## KNdPdO3 (C2/m)
r2SCAN meta-GGA results
elastic modulus c44: 26.1 GPa
elastic modulus c55: 30.4 GPa
elastic modulus c66: 63.5 GPa
elastic modulus c15: 17.0 GPa
elastic modulus c25: 5.3 GPa
elastic modulus c35: 1.3 GPa

## NdCrOS2 (C2/m)
r2SCAN meta-GGA results
elastic modulus c44: 67.3 GPa
elastic modulus c55: 57.5 GPa
elastic modulus c66: 64.9 GPa
elastic modulus c15: 1.5 GPa
elastic modulus c25: 12.5 GPa
elastic modulus c35: -0.4 GPa

## Sc4O5 (No. 87)
r2SCAN meta-GGA results
elastic modulus c11: 320 GPa
elastic modulus c12: 83.5 GPa
elastic modulus c13: 91.6 GPa
elastic modulus c33: 366 GPa
elastic modulus c44: 86.7 GPa
elastic modulus c66: 109 GPa

## Mo3Al2Si4 (No. 5)
r2SCAN meta-GGA results
elastic modulus c44: 141 GPa
elastic modulus c55: 127 GPa
elastic modulus c66: 162 GPa
elastic modulus c15: 2.7 GPa
elastic modulus c25: -1.1 GPa
elastic modulus c35: 2.1 GPa

## Ba2CaLaTe4 (No. 10)
r2SCAN+rVV10 results
elastic modulus c46: 14.9 GPa

## Ca2La4Bi3N2 (No. 139)
r2SCAN+rVV10 results
elastic modulus c11: 103 GPa
elastic modulus c12: 43.4 GPa
elastic modulus c13: 31.1 GPa
elastic modulus c33: 105 GPa
elastic modulus c44: 23.1 GPa
elastic modulus c66: 36.9 GPa

## EuCd2P2 (No. 164)
r2SCAN meta-GGA results
elastic modulus c11: 123 GPa
elastic modulus c12: 37.7 GPa
elastic modulus c13: 34.3 GPa
elastic modulus c33: 93.7 GPa
elastic modulus c44: 35.5 GPa
elastic modulus c14: 2.6 GPa

## Ba3Pd2In9 (No. 71)
r2SCAN meta-GGA results
elastic modulus c11: 93.4 GPa
elastic modulus c12: 29.5 GPa
elastic modulus c13: 30.3 GPa
elastic modulus c22: 53.7 GPa
elastic modulus c23: 23.9 GPa
elastic modulus c33: 82.1 GPa